Calculated properties

- Ca2PI (R-3m): r²SCAN mass per unit volume 3.32 g/cm³, energy above the lowest-energy combination of other phases -61 meV per atom, atomisation energy per atom 3.84 eV/atom
- RhPt7 (Fm-3m): r²SCAN mass per unit volume 20.13 g/cm³, energy above the lowest-energy combination of other phases 9 meV per atom, atomisation energy per atom 5.65 eV/atom, D(E_F) 1.40 per eV per atom
- MoZn7Ge8As12P4 (P1): r²SCAN mass per unit volume 5.10 g/cm³, energy above the lowest-energy combination of other phases 89 meV per atom, atomisation energy per atom 3.14 eV/atom
- GdAu2 (I4/mmm): r²SCAN mass per unit volume 14.24 g/cm³, energy above the lowest-energy combination of other phases -64 meV per atom, atomisation energy per atom 4.47 eV/atom, D(E_F) 0.40 per eV per atom
- CuTaF6 (R-3): r2SCAN+rVV10 mass per unit volume 5.65 g/cm³, energy above the lowest-energy combination of other phases 61 meV per atom, atomisation energy per atom 5.14 eV/atom
- LiMnVO4 (Cmcm): r2SCAN+U mass per unit volume 3.71 g/cm³, energy above the lowest-energy combination of other phases -5 meV per atom
- Li4Ni2Fe5O12 (P21): r2SCANh mass per unit volume 4.86 g/cm³, energy above the lowest-energy combination of other phases 50 meV per atom
- Tc2FeSi (Fm-3m): r²SCAN mass per unit volume 9.05 g/cm³, energy above the lowest-energy combination of other phases -5 meV per atom, atomisation energy per atom 5.79 eV/atom, D(E_F) 0.63 per eV per atom
- Zr2Ni2Hg (P4/mbm): r²SCAN mass per unit volume 9.86 g/cm³, energy above the lowest-energy combination of other phases -34 meV per atom, atomisation energy per atom 4.67 eV/atom, D(E_F) 0.80 per eV per atom
- AgCd3(H2PO3)8·4H2O (P1): r2SCAN+rVV10 mass per unit volume 3.00 g/cm³, energy above the lowest-energy combination of other phases 56 meV per atom, atomisation energy per atom 4.09 eV/atom
- Y2AgSe (P63/mmc): r²SCAN mass per unit volume 5.96 g/cm³, energy above the lowest-energy combination of other phases 108 meV per atom, atomisation energy per atom 4.48 eV/atom, D(E_F) 0.70 per eV per atom
- α-Al2O3 (R-3c): r²SCAN mass per unit volume 3.99 g/cm³, energy above the lowest-energy combination of other phases -314 meV per atom, atomisation energy per atom 6.45 eV/atom [lab value: density = 3.97 g/cm³ (α, theoretical density), cohesive energy = 731 kcal/mol, or 6.34 eV per atom (corundum)]